Computed values

PtTaF6 (space group C2/m) (-2.4% biaxial strain in the (100) plane) was studied in r2SCAN+rVV10, where its a-axis lattice constant equals 8.522 Å, its lattice constant b equals 5.903 Å, its cell parameter along the c axis equals 4.826 Å, its ρ_calc equals 7.101 g/cm³, its mean NN distance equals 1.946 Å and its shortest Pt–neighbor distance in the first coordination shell equals 2.158 Å.